First-principles data

Formula; Case; Theory; Remark; Result
InGaZnO4 in the amorphous phase; "In atom (bonded to 5 O; to 6 O without the defect; 2.47 Å from the defect) at an O vacancy holding one H (charge +1; as H on metal; the missing O was bonded to 3 In and 1 Zn; nearest metals Zn at 1.8 Å, In at 2.1 Å, In at 2.4 Å, In at 2.5 Å and Ga at 3.6 Å)"; DFT (r2SCAN); "such values missed their lab check, which had only other elements; a learned potential made the glass"; "¹¹⁵In quadrupolar coupling constant C_Q -197 MHz; electric-field-gradient (EFG) asymmetry η 0.37"
In2O3 in the amorphous phase; In atom (bonded to 5 O at 2.03 to 2.29 Å), defect-free, quenched sample 3; HSE06 on r²SCAN geometries; "such values missed their lab check, which had only other elements; a learned potential made the glass"; ¹¹⁵In quadrupolar coupling constant C_Q 215 MHz
amorphous In-Ga-Zn oxide (In:Ga:Zn = 10:1:1); In atom (bonded to 6 O at 2.11 to 2.26 Å), defect-free, quenched sample 2; HSE06 on r²SCAN geometries; "such values missed their lab check, which had only other elements; a learned potential made the glass"; ¹¹⁵In quadrupolar coupling constant C_Q -129 MHz
amorphous In-Ga-Zn oxide (In:Ga:Zn = 1:1:2); In atom (bonded to 5 O at 2.03 to 2.27 Å), defect-free, quenched sample 2; HSE06 on r²SCAN geometries; "such values missed their lab check, which had only other elements; a learned potential made the glass"; ¹¹⁵In quadrupolar coupling constant C_Q 323 MHz
amorphous phase of In-Ga-Zn-O with 5:1:6 cation stoichiometry; "In atom (neighbours O at 2.09, 2.12, 2.12, 2.15 and 2.24 Å; nearest metal Zn at 2.95 Å; 2.34 Å from the defect) at an O vacancy (charge +2; the missing O was bonded to 2 In and 2 Zn; nearest metals Zn at 1.9 Å, In at 2.2 Å, In at 2.3 Å, Zn at 2.6 Å and Ga at 3.2 Å)"; HSE06 on r²SCAN geometries; "such values missed their lab check, which had only other elements; a learned potential made the glass; the sign means little, as η is near 1"; "¹¹⁵In quadrupolar coupling constant C_Q -184 MHz; electric-field-gradient (EFG) asymmetry η 0.94"
amorphous phase of In-Ga-Zn-O with 2:1:1 cation stoichiometry; "In atom (bonded to 6 O; 3.60 Å from the defect) at interstitial H (charge -1; as H on metal; nearest metals Ga at 1.6 Å, Zn at 2.4 Å, In at 2.7 Å, In at 3.3 Å and In at 3.3 Å)"; LAK on r²SCAN geometries; "such values missed their lab check, which had only other elements; a learned potential made the glass; usually not the lowest form at this charge"; ¹¹⁵In quadrupolar coupling constant C_Q -167 MHz
amorphous In-Zn-O with In:Zn = 1:1; "In atom (bonded to 5 O; 2.07 Å from the defect) at an O vacancy (charge +2; the missing O was bonded to 1 In and 3 Zn; nearest metals Zn at 1.9 Å, In at 2.1 Å, Zn at 2.2 Å, Zn at 3.1 Å and Zn at 3.2 Å)"; DFT (r2SCAN); "such values missed their lab check, which had only other elements; a learned potential made the glass"; "¹¹⁵In quadrupolar coupling constant C_Q -320 MHz; electric-field-gradient (EFG) asymmetry η 0.17"